DFT results

formula & case & functional & remark & initial-state ΔBE(O 1s) vs. the O mean in the defect-free film [eV] & initial-state chemical shift of the O 1s XPS binding energy from the same atom's defect-free value [eV] \\
\hline
amorphous gallium-zinc oxide (2:1 Ga:Zn) & O atom (bonded to 3 Ga; 3.33 Å from the defect) at interstitial H (charge -1; as a hydroxyl; nearest metals Ga at 2.4 Å, Zn at 2.7 Å, Ga at 2.8 Å, Ga at 3.0 Å and Ga at 3.0 Å) & r2SCAN & not checked against measurements; a learned potential made the glass; metals trap two of the electrons; without the cell's charged background, about 0.2 eV higher per unit of positive charge; with the core hole its sign may differ & -0.10 & -0.34 \\
amorphous indium-gallium oxide (1:2 In:Ga) & O atom (bonded to 1 In and 3 Ga; 3.43 Å from the defect) at an O vacancy (charge +2; the missing O was bonded to 1 In and 2 Ga; nearest metals Ga at 2.0 Å, Ga at 2.3 Å, In at 2.5 Å, Ga at 2.9 Å and Ga at 3.1 Å) & r2SCAN & not checked against measurements; a learned potential made the glass; without the cell's charged background, about 0.2 eV higher per unit of positive charge; with the core hole its sign may differ & 0.37 & 0.20 \\
amorphous indium-zinc oxide (5:1 In:Zn) & O atom (neighbours In at 2.07 Å (which has 5 O), In at 2.07 Å (6 O), In at 2.26 Å (6 O), In at 2.48 Å (6 O); 2.74 Å from the defect) at an O vacancy (charge +2; the missing O was bonded to 1 In and 2 Zn; nearest metals In at 2.2 Å, Zn at 2.3 Å, Zn at 2.5 Å, In at 3.2 Å and In at 3.7 Å) & r2SCAN & not checked against measurements; a learned potential made the glass; without the cell's charged background, about 0.2 eV higher per unit of positive charge; with the core hole its sign may differ & 0.33 & 0.47 \\
underdense amorphous InGaZnO₄ of density 4.75 g/cm³ & O atom (bonded to 2 In, 1 Ga and 1 Zn; 3.21 Å from the defect) at an O vacancy holding one H (charge +1; as H on metal; the missing O was bonded to 2 In and 1 Ga; nearest metals Ga at 1.7 Å, In at 2.2 Å, In at 2.3 Å, Ga at 3.0 Å and Zn at 3.1 Å) & r2SCAN & not checked against measurements; a learned potential made the glass; without the cell's charged background, about 0.2 eV higher per unit of positive charge; with the core hole its sign may differ & 0.41 & 0.11 \\
a-InGaZnO (In:Ga:Zn = 1:4:1) & O atom (bonded to 2 Ga and 2 Zn; 2.81 Å from the defect) at an O vacancy holding one H (charge +1; as H on metal; the missing O was bonded to 2 Ga and 1 Zn; nearest metals Ga at 1.9 Å, Ga at 1.9 Å, Zn at 2.3 Å, Zn at 3.6 Å and Zn at 3.7 Å) & r2SCAN & not checked against measurements; a learned potential made the glass; without the cell's charged background, about 0.2 eV higher per unit of positive charge; with the core hole its sign may differ & 0.45 & 0.38 \\
amorphous indium-gallium oxide (2:1 In:Ga) & O atom (bonded to 1 In and 2 Ga; 2.56 Å from the defect) at interstitial H (charge -1; as H on metal; nearest metals Ga at 1.7 Å, In at 1.9 Å, In at 2.9 Å, In at 3.2 Å and Ga at 3.6 Å) & r2SCAN & not checked against measurements; a learned potential made the glass; usually not the lowest form at this charge; without the cell's charged background, about 0.2 eV higher per unit of positive charge; with the core hole its sign may differ & 0.12 & -0.15 \\
amorphous gallium-zinc oxide (1:2 Ga:Zn) & O atom (bonded to 1 Ga and 3 Zn; to 1 Ga and 2 Zn without the defect; 3.00 Å from the defect) at interstitial H (charge -1; as H on metal; nearest metals Ga at 1.5 Å, Ga at 2.6 Å, Zn at 2.9 Å, Zn at 3.0 Å and Ga at 3.1 Å) & r2SCAN & not checked against measurements; a learned potential made the glass; usually not the lowest form at this charge; includes a lasting rearrangement of the glass; without the cell's charged background, about 0.2 eV higher per unit of positive charge; with the core hole its sign may differ & -0.26 & 0.23 \\
amorphous gallium-zinc oxide (1:1 Ga:Zn) & O atom (bonded to 2 Ga and 1 Zn; 3.98 Å from the defect) at an O vacancy (charge +2; the missing O was bonded to 1 Ga and 3 Zn; nearest metals Ga at 2.1 Å, Zn at 2.2 Å, Zn at 2.3 Å, Zn at 2.4 Å and Zn at 3.7 Å) & r2SCAN & not checked against measurements; a learned potential made the glass; without the cell's charged background, about 0.2 eV higher per unit of positive charge; with the core hole its sign may differ & -0.43 & 0.09 \\